Computed values

Fe2Pd3Cu (P4/mmm), on the lattice of Fe2Pd3Au; LDA; magnetic moment: 1.2 μB per atom
ZrNbAl4 (F-43m); OFR2; electronic DOS in a window of about ±0.2 eV centered on the Fermi energy: 0.390 states/eV per atom
TaAs2 (P6422); HSE06; mean atomic volume: 16 A^3/atom
NaBC (P-6m2); PBEsol+D3(BJ); Θ_D (elastic): 1026 K
NaLaRuH6 (F-43m); GW (G0W0@r²SCAN); calculated band gap: 3.6 eV
MgCuAgSiSe4 (I-4); PBEsol; K_0: 62 GPa
Ba2CdSeO6 (Fm-3m); mBEEF; E_f: -1.9 eV atom⁻¹
Ba2ZnH6 (P-3m1), biaxial ε_∥ = +1.2%, (0001) plane; r²SCAN+D4; mean atomic volume: 13 A^3/atom
CoSc2 (I4/mcm); r2SCAN; softest optical mode frequency at q = 0 (negative if unstable): 102.9 cm-1
YCo2Zn (R3m); PBEsol; softest optical mode frequency at q = 0 (negative if unstable): 115.1 cm-1
In2GaAl2N5 (R3m); SevenNet-0 (machine-learned potential); modulus of rigidity (Hill average): 75.07 GPa; E_Hill: 195.1 GPa; elastic stiffness constant C11: 279.2 GPa; elastic stiffness constant C12: 108.3 GPa; elastic stiffness constant C13: 88.57 GPa; elastic stiffness constant C33: 332.9 GPa
Mg3BN3 (P4/mmm); r2SCAN (remark: doubtful); lattice thermal conductivity κ_L along c at 300 K: 12.90 W m⁻¹ K⁻¹
HfZr2BC (C2/c); vdW-DF3-opt1; mean atomic volume: 16 A^3/atom
LiSrP (P-6m2), biaxial ε_∥ = -2.4%, (11-20) plane; SG4; softest optical mode frequency at q = 0 (negative if unstable): 147.1 cm-1
BaMgIn3 (I4mm); PET-OMAD-S (machine-learned potential); elastic stiffness constant C44: 19.86 GPa; Poisson's ratio ν_H in the Hill approximation: 0.277; longitudinal acoustic velocity (polycrystalline average): 3.171 km/s; polycrystalline transverse sound velocity: 1.762 km/s; Θ_D (elastic): 190.9 K
BaCaRh2Ge2 (P4mm); PBEsol+DMFT; calculated band gap: 0.0 eV